First-principles data

Ba2RuH6 [Fm-3m], neutral vacancy on the ruthenium sublattice (V_Ru), simulation box of 36 atoms by LAK → net spin magnetization integrated over the cell 2 Bohr magnetons, highest spin magnetic moment among all atomic sites 0.598 Bohr magnetons
InGa2N2As [P3m1], neutral vacancy on the nitrogen sublattice (V_N) (next to 4 Ga), simulation box of 48 atoms by r2SCAN+D4 (remark: doubtful) → net spin magnetization integrated over the cell 0.110 Bohr magnetons, highest spin magnetic moment among all atomic sites 0.008 Bohr magnetons
La2W2O9 [P-1], Lu substituting for W (6-fold site), 1 in 4 by DFT (PBEsol) → net spin magnetization integrated over the cell 3 Bohr magnetons, highest spin magnetic moment among all atomic sites 0.564 Bohr magnetons
SrCoSeO6 [P312], neutral vacancy on the oxygen sublattice (V_O), simulation box of 27 atoms by HSEsol → net spin magnetization integrated over the cell 3 Bohr magnetons, highest spin magnetic moment among all atomic sites 1.669 Bohr magnetons